Calculated properties

Ta2NbGe6 (space group C222) | PET-OMAD-S (machine-learned potential) | bulk modulus 155 GPa
TaMoCo6 (space group P4/mmm), Re replacing Mo, 1/4 substitution | rSCAN | density of states within about 0.4 eV of the Fermi level 0.585 states/eV per atom | spin polarisation near the Fermi level -22.62 % | net spin moment of the cell 9.978 μB | largest spin moment on one atom 0.654 μB